Calculated properties

We ran RPBE on rescaled r²SCAN geometries on B hopping between interstitial positions in W in Pm-3n (remark: the same calculation in r2SCAN missed its lab check on diffusivities) and found that its migration barrier for diffusion in three dimensions (without zero-point energy) is 0.63 eV and its migration barrier for diffusion in three dimensions (with zero-point energy from r2SCAN) is 0.61 eV.